First-principles data

1. dissociation of adsorbed CH4 into adsorbed CH3 and H on the Al/Co-terminated CoAl(110) surface: optB88-vdW//rev-vdW-DF2 (remark: the same calculation in rev-vdW-DF2 missed its lab check) activation energy from the adsorbed reactant 0.71 eV, ETS relative to the gas-phase reactant 0.56 eV
2. the reaction CCHCHCHC* → CHCHC* + CHC* on Si-terminated TaSi2(10-12): rev-vdW-DF2 (remark: this method missed its lab check; the surface itself rearranges) activation energy from the adsorbed reactant 0.86 eV
3. the reaction CNH* → CN* + H* on Mo(110): rev-vdW-DF2 (remark: this method missed its lab check) activation energy from the adsorbed reactant 0.96 eV
4. CH3CH(CH)OH(ads) → CH3CH(C)OH(ads) + H(ads) on the Co(0001) surface: rev-vdW-DF2 (remark: this method missed its lab check) activation energy from the adsorbed reactant 0.23 eV
5. Al(N(CH3)2)2(Cp)* → Al(N(CH3)2)2* + (Cp)* on the Al/Rh-terminated RhAl(110) surface: optB88-vdW//rev-vdW-DF2 (remark: the same calculation in rev-vdW-DF2 missed its lab check; an earlier saddle may be higher; the top lies below the separated reactants or products) activation energy from the adsorbed reactant -0.10 eV, ETS relative to the gas-phase reactant -2.81 eV
6. CH3CC* decomposition to CH2CC* + H* over Mo/N-terminated β-Mo2N(001): optB88-vdW//rev-vdW-DF2 (remark: the same calculation in rev-vdW-DF2 missed its lab check) activation energy from the adsorbed reactant 0.44 eV
7. Ni(CO)2* → Ni(CO)* + CO* on Ni(111): RPBE//rev-vdW-DF2 activation energy from the adsorbed reactant 0.18 eV
8. CH3NH* → CH3* + NH* step on the Ni-terminated (100) facet of δ-Ni2Si, indexed with b < a < c: optB88-vdW//rev-vdW-DF2 (remark: the same calculation in rev-vdW-DF2 missed its lab check) activation energy from the adsorbed reactant 1.72 eV